When O-site N with added F close to the a-Al₂O₃/a-InGaZnO₄ interface (at a depth of 6.5 Å in amorphous InGaZnO₄ from interface 1) is calculated with hybrid DFT (HSE06) (remark: one site in one model; includes a wider rearrangement of the stack; an unsure charge correction; its depth differs with its charge; this method missed its lab check), the thermodynamic charge-state transition energy (+6/+4) measured from the valence band top of amorphous InGaZnO₄ is 1.59 eV. We ran TASK on near-interface N_O in a-SiO₂/a-InGaZnO₄ (model 2) (at a depth of 3.5 Å in amorphous InGaZnO₄ from interface 1) (remark: one site in one model; a metastable level in HSE06; the defect moves or rebonds away from this site; an unsure charge correction; the same calculation in HSE06 missed its lab check) and found that its thermodynamic charge-state transition energy (+7/+6) measured from the valence band top of amorphous InGaZnO₄ is 1.19 eV. We ran hybrid DFT (HSE06) on O-deficient site (V_O) with added H close to the a-HfO₂/a-InGaZnO₄ interface (at a depth of 6.3 Å in amorphous InGaZnO₄ from interface 1) (remark: one site in one model; one charge is only metastable; the glass itself may hold the carrier; the passivant doesn't stay bonded at the defect; includes a wider rearrangement of the stack; its depth differs with its charge; this method missed its lab check) and found that its thermodynamic charge-state transition energy (+3/+2) measured from the valence band top of amorphous InGaZnO₄ is 3.04 eV.